DFT-r2SCAN gives vacant O site in amorphous In–Ga–Zn oxide (In:Ga:Zn = 1:1:4) (N = 156 atoms, sample 4) (remark: a learned potential made the glass; not checked against measurements) a mean ΔE over all O sites (local relaxation only, reference: most stable form found), charge +2 of 1.63 eV and a spread (standard deviation) of the site energies over all O sites in charge state +2, each locally relaxed of 0.58 eV.
DFT-r2SCAN predicts that H interstitial defect in a low-density amorphous InGaZnO₄ network (4.75 g cm⁻³) (N = 168 atoms, sample 8) (remark: a learned potential made the glass; not checked against measurements) has an E_mean over all O sites − E_min (lowest found), charge state +1 of 1.21 eV and a SD of the energy over all O sites, q = +1 of 0.39 eV.
DFT-r2SCAN predicts that O-vacancy defect in an a-In-Ga-O film composition of In:Ga = 2:1 (atomic) (N = 180 atoms, sample 8) (remark: a learned potential made the glass; not checked against measurements) has a mean ΔE over all O sites (local relaxation only, reference: most stable form found), charge +2 of 1.51 eV and a spread (standard deviation) of the site energies over all O sites in charge state +2, each locally relaxed of 0.71 eV.
DFT-r2SCAN predicts that interstitial hydrogen in amorphous indium gallium zinc oxide (In:Ga:Zn = 2:3:1) (N = 174 atoms, sample 2) (remark: a learned potential made the glass; not checked against measurements) has an E_mean over all O sites − E_min (lowest found), charge state +1 of 1.34 eV and a SD of the energy over all O sites, q = +1 of 0.43 eV.
DFT-r2SCAN predicts that O-vacancy defect in an a-In-Zn-O film composition of In:Zn = 2:1 (atomic) (N = 168 atoms, sample 5) (remark: a learned potential made the glass; not checked against measurements) has a mean ΔE over all O sites (local relaxation only, reference: most stable form found), charge +2 of 1.41 eV and a spread (standard deviation) of the site energies over all O sites in charge state +2, each locally relaxed of 0.61 eV.
DFT-r2SCAN predicts that interstitial H in non-crystalline In₂O₃ (N = 180 atoms, sample 2) (remark: a learned potential made the glass; not checked against measurements) has an E_mean over all O sites − E_min (lowest found), charge state +1 of 0.93 eV and a SD of the energy over all O sites, q = +1 of 0.37 eV.
DFT-r2SCAN gives interstitial H in amorphous In-Zn-O with an In/Zn atomic ratio of 1/1 (N = 162 atoms, sample 3) (remark: a learned potential made the glass; not checked against measurements) an E_mean over all O sites − E_min (lowest found), charge state +1 of 0.65 eV and a SD of the energy over all O sites, q = +1 of 0.35 eV.
DFT-r2SCAN predicts that vacant O site in amorphous In–Ga–Zn oxide (In:Ga:Zn = 2:1:3) (N = 162 atoms, sample 4) (remark: a learned potential made the glass; not checked against measurements) has a mean ΔE over all O sites (local relaxation only, reference: most stable form found), charge +2 of 1.71 eV and a spread (standard deviation) of the site energies over all O sites in charge state +2, each locally relaxed of 0.62 eV.
DFT-r2SCAN predicts that interstitial hydrogen in amorphous indium gallium zinc oxide (In:Ga:Zn = 2:1:2) (N = 161 atoms, sample 6) (remark: a learned potential made the glass; not checked against measurements) has an E_mean over all O sites − E_min (lowest found), charge state +1 of 0.88 eV and a SD of the energy over all O sites, q = +1 of 0.42 eV.
DFT-r2SCAN gives O-vacancy defect in an a-Ga-Zn-O film composition of Ga:Zn = 5:1 (atomic) (N = 174 atoms, sample 1) (remark: a learned potential made the glass; not checked against measurements) a mean ΔE over all O sites (local relaxation only, reference: most stable form found), charge +2 of 2.10 eV and a spread (standard deviation) of the site energies over all O sites in charge state +2, each locally relaxed of 0.80 eV.
DFT-r2SCAN predicts that an O vacancy in amorphous In-Ga-Zn oxide (In:Ga:Zn = 1:1:2) (162-atom sample no. 4) (remark: a learned potential made the glass; not checked against measurements) has a mean ΔE over all O sites (local relaxation only, reference: most stable form found), charge +2 of 1.39 eV and a spread (standard deviation) of the site energies over all O sites in charge state +2, each locally relaxed of 0.65 eV.
DFT-r2SCAN predicts that interstitial H in amorphous In-Ga-Zn oxide (In:Ga:Zn = 3:1:2) (168-atom sample no. 1) (remark: a learned potential made the glass; not checked against measurements) has an E_mean over all O sites − E_min (lowest found), charge state +1 of 0.84 eV and a SD of the energy over all O sites, q = +1 of 0.35 eV.
DFT-r2SCAN gives interstitial H in amorphous Ga-Zn-O with an Ga/Zn atomic ratio of 2/1 (N = 168 atoms, sample 6) (remark: a learned potential made the glass; not checked against measurements) an E_mean over all O sites − E_min (lowest found), charge state +1 of 0.83 eV and a SD of the energy over all O sites, q = +1 of 0.35 eV.
DFT-r2SCAN gives interstitial H in amorphous Ga-Zn-O with an Ga/Zn atomic ratio of 1/2 (N = 156 atoms, sample 7) (remark: a learned potential made the glass; not checked against measurements) an E_mean over all O sites − E_min (lowest found), charge state +1 of 0.97 eV and a SD of the energy over all O sites, q = +1 of 0.39 eV.
DFT-r2SCAN predicts that vacant O site in amorphous In–Ga–Zn oxide (In:Ga:Zn = 5:1:6) (N = 162 atoms, sample 4) (remark: a learned potential made the glass; not checked against measurements) has a mean ΔE over all O sites (local relaxation only, reference: most stable form found), charge +2 of 1.20 eV and a spread (standard deviation) of the site energies over all O sites in charge state +2, each locally relaxed of 0.51 eV.
DFT-r2SCAN gives interstitial hydrogen in amorphous indium gallium zinc oxide (In:Ga:Zn = 1:3:6) (N = 154 atoms, sample 3) (remark: a learned potential made the glass; not checked against measurements) an E_mean over all O sites − E_min (lowest found), charge state +1 of 0.76 eV and a SD of the energy over all O sites, q = +1 of 0.37 eV.
DFT-r2SCAN predicts that interstitial H in amorphous Ga-Zn-O with an Ga/Zn atomic ratio of 1/1 (N = 162 atoms, sample 4) (remark: a learned potential made the glass; not checked against measurements) has an E_mean over all O sites − E_min (lowest found), charge state +1 of 0.75 eV and a SD of the energy over all O sites, q = +1 of 0.35 eV.
DFT-r2SCAN gives interstitial hydrogen in amorphous indium gallium zinc oxide (In:Ga:Zn = 4:2:3) (N = 168 atoms, sample 6) (remark: a learned potential made the glass; not checked against measurements) an E_mean over all O sites − E_min (lowest found), charge state +1 of 0.82 eV and a SD of the energy over all O sites, q = +1 of 0.35 eV.
DFT-r2SCAN predicts that O-vacancy defect in an a-In-Ga-O film composition of In:Ga = 1:1 (atomic) (N = 180 atoms, sample 7) (remark: a learned potential made the glass; not checked against measurements) has a mean ΔE over all O sites (local relaxation only, reference: most stable form found), charge +2 of 1.64 eV and a spread (standard deviation) of the site energies over all O sites in charge state +2, each locally relaxed of 0.79 eV.
DFT-r2SCAN predicts that O-vacancy defect in an a-In-Zn-O film composition of In:Zn = 1:5 (atomic) (N = 150 atoms, sample 2) (remark: a learned potential made the glass; not checked against measurements) has a mean ΔE over all O sites (local relaxation only, reference: most stable form found), charge +2 of 2.07 eV and a spread (standard deviation) of the site energies over all O sites in charge state +2, each locally relaxed of 0.76 eV.